{"compound": "Ru1 Ta2", "space_group": "No. 69", "method": "vdW-DF3-opt2", "computed band gap [eV]": 0.00}
{"compound": "B3 Ir1", "space_group": "No. 187", "system": "(11-20) facet, 7.3 Å film", "method": "hybrid DFT (HSE06)", "computed band gap [eV]": 0.00}
{"compound": "Sb1 Sc4 Te3", "space_group": "No. 139", "method": "HISS", "computed band gap [eV]": 0.00}
{"compound": "Cl1 F3 O6 Te4", "space_group": "No. 1", "method": "HSE06+D3", "computed band gap [eV]": 4.55}
{"compound": "InSb5Te9", "space_group": "Cm", "method": "HSE06+D3", "computed band gap [eV]": 0.28}
{"compound": "Ga8 S5 Se3", "space_group": "No. 8", "method": "GW (G₀W₀@PBEsol)", "computed band gap [eV]": 2.00}
{"compound": "CaScAu4", "space_group": "P4/mmm", "system": "(101) surface, 13.3 Å film", "method": "r2SCAN+rVV10+SOC", "computed band gap [eV]": 0.00}
{"compound": "Cd1 Te4 Zn3", "space_group": "No. 25", "method": "RS-DDH", "computed band gap [eV]": 1.70}
{"compound": "filled β-Mn-type Mo3Pt2N", "system": "(001) facet, 3.4 Å film", "method": "hybrid DFT (HSE06)", "computed band gap [eV]": 0.00}
{"compound": "Br3 In1 Sn1", "space_group": "No. 148", "system": "(10-11) facet, 12.8 Å film", "method": "WC", "computed band gap [eV]": 1.79}
{"compound": "Al3 Co1 Rh2", "space_group": "No. 123", "system": "(110) facet, 8.3 Å film", "method": "HISS", "computed band gap [eV]": 0.00}
{"compound": "Al1 Co2 Ti2", "space_group": "No. 127", "method": "DFT-PBEsol", "computed band gap [eV]": 0.00}